Simulation summary

PBEsol ΔSCF on r2SCAN+rVV10 geometries gives a C atom (in C9H17N2Zr; bonded to 3 H and N; one of 4 alike) of the adsorbed product of the step O-H* + ZrCp(NMe2)3 → O-Zr(C5H5)(NMe2)2* + HNMe2 on hydroxyl-covered m-HfO2(-111) with terminal OH at 2.3/nm², bridging OH at 2.3/nm² and H2O at 2.3/nm² (0.76 nm⁻² coverage) (remark: its lab check passed, but had no case like this; the product may have lower forms) a core-level C 1s binding energy (from the vacuum level of the adsorbate-free surface, calibrated to one measured line) of 290.00 eV. HSE06 ΔSCF on r2SCAN+rVV10 geometries predicts that a C atom (in C2H7Cl2HfN2; bonded to 3 H and N; one of 2 alike) of the adsorbed product of the step O-HfCl3* + Me2NNH2 → O-HfCl2(NHNMe2)* + HCl (earlier: HfCl4 binds at O-H and loses Cl as HCl) on α-cristobalite SiO2(101) surface with 4.9 single silanol groups per nm² (0.61 nm⁻² coverage) (remark: its lab check passed, but had no case like this; the product may have lower forms) has a core-level C 1s binding energy (from the vacuum level of the adsorbate-free surface, calibrated to one measured line) of 290.93 eV. r2SCAN ΔSCF on r2SCAN+rVV10 geometries predicts that a C atom (in C2H6N; bonded to 3 H and N; C-N 1.45 Å) of reacted HfCp(NMe2)3 (split into C9H17HfN2 (on Al and N) and C2H6N (on Al)) on clean AlN(10-10) slab (0.59 nm⁻² coverage) (remark: its lab check passed, but had no case like this; other products may be lower) has a core-level C 1s binding energy (from the vacuum level of the adsorbate-free surface, calibrated to one measured line) of 289.94 eV. HSE06 ΔSCF on r2SCAN+rVV10 geometries predicts that a C atom (bonded to H, 2 C and Co; one of 5 alike) of intact adsorbed CoCp(CO)2 on clean β-Si3N4(0001) slab (0.67 nm⁻² coverage) (remark: its lab check passed, but had no case like this; the surface is metastable, as it has a lower form) has a core-level C 1s binding energy (from the vacuum level of the adsorbate-free surface, calibrated to one measured line) of 290.43 eV.